Computed values

Task: estimate the r2SCAN+rVV10 result for Al2Mg2Se3Te2 [P-3m1].
Answer: nearest-neighbour Al–Se distance 2.30 Å, nearest-neighbour Al–Te distance 2.65 Å and nearest-neighbour Mg–Se distance 2.69 Å